Calculated properties

Crystal  Space group  Functional  Lattice constant a [Å]  Lattice constant c [Å]  Density [g/cm³]  Mean distance to the nearest neighbour [Å]  Mean spacing of the layers [Å]
ScSbSe₂Te  R3m  PBE+D3(BJ)  4.010  28.65  5.646  2.760  9.550